According to r2SCAN, SnSi$_2$Ge$_3$ [P3m1, trigonal] has a density of states within about 0.2 eV of the Fermi level of 0.024 states/eV per atom. At the r2SCAN level, Ba$_4$PbO$_5$ [I4, tetragonal] shows a mean electron effective mass of 0.71 electron masses.